Simulation summary

Task: estimate the optB88-vdW//rev-vdW-DF2 result for the reaction H2O2* → 2 OH* on Mo(110) precovered with 12.5 CO per nm² (1.12 nm² cell) (remark: the same calculation in rev-vdW-DF2 missed its lab check on clean surfaces' barriers; no saddle was found on the path).
Answer: top of the proposed energy profile, referenced to the adsorbed reactant 0.00 eV and E_max(proposed path) − E(separately adsorbed products) 4.66 eV

Q: What does RPBE//rev-vdW-DF2 give for the reaction Al(dmap)I2* → Al(dmap)I* + I* on Al-terminated NiAl(100) (dmap: 1-dimethylamino-2-propoxide) (remark: no saddle, as the path falls straight to the products)?
A: The top of the proposed energy profile, referenced to the adsorbed reactant is 0.04 eV and the maximum energy along the proposed reaction path, relative to the gas-phase reactant is -1.15 eV.